Calculated properties

Ta3W4Ti (No. 25); EAM (force field); G_Hill 86.43 GPa; isotropic Young's modulus in the Voigt–Reuss–Hill (VRH) scheme 227.3 GPa; Poisson's ratio from the Hill-averaged bulk and shear moduli 0.315; aggregate compressional wave velocity VP 4.494 km s⁻¹; transverse elastic wave velocity in the polycrystal 2.336 km s⁻¹; Debye temperature derived from elastic moduli 300.5 K
ordered Ga0.2Al0.8N (No. 82); SevenNet-l3i5 (machine-learned potential); G_Hill 108.6 GPa; isotropic Young's modulus in the Voigt–Reuss–Hill (VRH) scheme 274.3 GPa; elastic stiffness coefficient c11 308.4 GPa; elastic stiffness coefficient c12 116.3 GPa; elastic stiffness coefficient c13 153.3 GPa; elastic stiffness coefficient c33 272.1 GPa